First-principles data

crystal  case  functional  remark  log10 of the relative uptake rate on Ru(0001) versus SiO2 at 150 °C  log10 of the relative uptake rate on Ru(0001) versus SiO2 at 250 °C
bare Ru(0001) surface relative to amorphous SiO2 with 4.1 OH nm⁻²  initial uptake of triethylaluminium after the inhibitor (dimethylamino)trimethylsilane (100 Pa; a full layer wherever it stays), p_precursor = 10 Pa  transition-state theory on rev-vdW-DF2//r2SCAN+rVV10 (no better than guessing on published processes)  this method missed its lab check on sticking probabilities; first steps on ideal surfaces, not a film's selectivity; one patch of a glass that a learned potential made; the slab has a lower form; this approach missed its lab check on selectivity; uptake on Ru(0001) is rough; uptake on SiO2 may be too high  12.9  10.1